Simulation summary

* Sr2Ca2As2O (#35), -1% biaxial strain parallel to (100): rev-vdW-DF2 me* 0.26 m_e
* ScInSe3 (#8): r2SCAN+rVV10 me* 0.18 m_e